When initially bare Ni(100), after adsorbing 12.5 H per nm² (0.96 nm² cell) is calculated with r2SCAN+rVV10 (remark: from a provisional projection), the mean H-Ni ICOHP (added H bonded to 4 Ni) is -1.18 eV and the mean H-Ni bond order ICOBI (added H bonded to 4 Ni) is 0.16.